Calculated properties

Within HSE, a Mg_Ga-Mn_Ga pair in alpha-GaN (charge 0, spin 3/2, about Cs symmetry, nucleus: Ga with 4 N at 1.94 to 1.98 Å, 3.17 Å from the atom with the most spin, mean of 2 alike) (remark: the isotropic part lacks core polarization) is found to have an isotropic ⁶⁹Ga hyperfine coupling a of 13.0 MHz and an axial ⁶⁹Ga hyperfine coupling b (A∥ = a + 2b) of 0.70 MHz.